Calculated properties

compound, case, method, remark, initial-state O 1s core-level shift (CLS) from the mean O binding energy in the defect-free film [eV], "O 1s BE shift (initial state only, same atom, defective minus pristine) [eV]"
a-InGaZnO4 cooled at a rate of 270 × 10¹² K/s, "O atom (bonded to 1 In, 2 Ga and 1 Zn; 3.12 Å from the defect) at an O vacancy holding one H (charge -1; as H on metal; the missing O was bonded to 1 In, 1 Ga and 1 Zn; nearest metals Zn at 1.5 Å, Ga at 2.0 Å, In at 2.8 Å, In at 3.2 Å and Ga at 3.3 Å)", r²SCAN, "not checked against measurements; a learned potential made the glass; it may ionize in a larger cell; metals trap two of the electrons, and in HSE06 such forms are almost never as stable as charge +1; without the cell's charged background, about 0.2 eV higher per unit of positive charge; with the core hole its sign may differ", 0.47, 0.09